Sc4As3Te (space group P63/mmc), Ni substituting for As (site 1 of 2), 1 in 18 by GGA-PBEsol -> substitution energy 3.53 eV
Ti2SbS (space group R3m), Ge-on-Sb substitution, 1 in 16 by PET-OMat-S (machine-learned potential) -> substitution energy 0.14 eV
rock-salt ScSe (space group Fm-3m), Te substituting for Se, 1 in 16 by r²SCAN+SOC -> substitution energy 1.29 eV
Ni3In2Se2 (space group R-3m), Te substituting for Se, 1 in 8 by HSE06 -> substitution energy 0.80 eV
HfAuIn (space group F-43m), Ag-on-Au substitution, 1 in 16 by HSE06 (remark: doubtful: it includes the strain energy of another functional's geometry) -> substitution energy 1.51 eV
beta-Nb2C (space group P-31m), Si substituting for Nb, 1 in 18 by SevenNet-l3i5 (machine-learned potential) -> substitution energy 1.41 eV
TaPt9Ga2 (space group P4/mmm), Pb-on-Ga substitution, 1 in 8 by r²SCAN+SOC (remark: doubtful: it includes the strain energy of another functional's geometry) -> substitution energy 1.70 eV
TiPt4Se5Te5 (space group P3m1), S substituting for Te (site 2 of 5), 1 in 15 by r²SCAN+D3(BJ) -> substitution energy -0.20 eV
GdIrIn (space group P31m), Co-on-Ir substitution (next to 6 Gd and 3 In), 1 in 9 by r²SCAN (remark: doubtful) -> substitution energy 1.64 eV
Ca4Zr3TaN8 (space group R-3m), P-on-N substitution (next to 3 Ca and 3 Zr), 1 in 16 by HSE06 -> substitution energy 2.82 eV
Ba2VS4 (space group I4/mmm), Fe-on-vanadium substitution, 1 in 5 by r²SCAN -> substitution energy 2.04 eV
L12 Ni3Ge, Re-on-Ni substitution, 1 in 24 by HSE06 -> substitution energy 1.80 eV